First-principles data

* low-density a-InGaZnO4 model with ρ = 4.75 g·cm⁻³, H atom (neighbours Zn at 1.65 Å (which has 3 O), Ga at 1.85 Å (3 O); nearest O at 2.74 and 2.75 Å) at an O vacancy holding two H (charge 0; as two H on metals; the missing O was bonded to 1 Ga and 2 Zn; nearest metals Ga at 1.8 Å, Zn at 2.0 Å, Zn at 2.8 Å, In at 2.9 Å and Ga at 3.7 Å): LAK on r²SCAN geometries (remark: such values missed their lab check, which had only other elements; a learned potential made the glass) quadrupole coupling C_Q of ²H 0.067 MHz, field-gradient asymmetry η 0.12